O vacancy near the interface of Hf0.5Zr0.5O2/SiO2 on the (001) surface of Si, 0.9 Å into the amorphous SiO2 from interface 2, the first interface of SiO2 with Hf0.5Zr0.5O2, at a site bonded to 1 Si + 1 Zr / HSE06 hybrid DFT (remark: one site in one model; a metastable level; this method missed its lab check) / charge transition level above the Si VBM for +1 → 0, at the fixed geometry of the initial charge state 1.50 eV / energy gained by relaxing the defect in charge state 0 from the geometry of charge state +1 1.49 eV / ΔQ between the relaxed geometries of charge states +1 and 0 7.5 amu^½ Å
silicon vacancy (V_Si) in the vicinity of the Si(111)-SiO2 interface, 8.0 Å into the Si from interface 1, at a site bonded to 4 Si / HSE06 hybrid DFT (remark: one site in one model; one charge is only metastable; this method missed its lab check) / charge transition level above the Si VBM for +1 → 0, at the fixed geometry of the initial charge state 0.31 eV / energy gained by relaxing the defect in charge state 0 from the geometry of charge state +1 0.32 eV / ΔQ between the relaxed geometries of charge states +1 and 0 5.6 amu^½ Å